Calculated properties

[MEAM (force field)] Al3Co in Pm-3m: shear modulus (Hill average) = 59.76 GPa, Young's modulus (Hill average) = 153.3 GPa, highest zone-centre vibration of the computed cell = 400.0 cm⁻¹, energy of mixing from Al and Co in the Fm-3m structure = -282.1 meV/atom, Poisson's ratio (Hill average) = 0.282, longitudinal speed of sound in a polycrystal = 6.845 km/s
[GGA-PBEsol] YTaO4 in P21, F substituting for O (next to 2 Ta), 6.25% F: net spin moment of the cell = 0.940 μB, largest spin moment on one atom = 0.212 μB